Calculated properties

We ran rMS-RPBEl on a bismuth-on-germanium substitution (Bi_{Ge}) in Cu2GeSe3 (space group P31m) (1 in every 6 substituted) and found that its DOS near EF (about ±0.4 eV) is 0.388 states/eV per atom. We ran HISS on the (101) facet of GaKPo2 (space group I4/mcm) (thickness t = 5.5 Å) and found that its theoretical energy gap is 2.29 eV.